PBE run on V6Ta2Zr (No. 164) finished: E_f = -0.06 eV atom⁻¹
r2SCAN run on Cd2Ca3Sr3 (No. 123) finished: E_f = -0.17 eV atom⁻¹
r2SCAN run on Al2BaSiO6 (No. 1) finished: E_f = -3.21 eV atom⁻¹
r2SCAN run on O3-NaCoO2 (R-3m) finished: E_f = -1.58 eV atom⁻¹
r2SCAN run on ScCrP (Pnma) finished: E_f = -1.00 eV atom⁻¹
r2SCAN run on RuNiLaBaO6 (No. 146) finished: E_f = -2.28 eV atom⁻¹
r2SCAN+rVV10 run on Mg2BaGe2 (No. 139) finished: E_f = -0.57 eV atom⁻¹
r2SCAN run on SnNi3Mg2 (No. 164) finished: E_f = -0.19 eV atom⁻¹
PBE run on ZnNi2ZrSb2 (No. 122) finished: E_f = -0.48 eV atom⁻¹
r2SCAN+rVV10 run on LaBaBr5 (No. 11) finished: E_f = -2.32 eV atom⁻¹
r2SCAN run on GaAgP2Se6 (No. 163) finished: E_f = -0.28 eV atom⁻¹
r2SCAN run on InNa2SbS4 (No. 10) finished: E_f = -0.92 eV atom⁻¹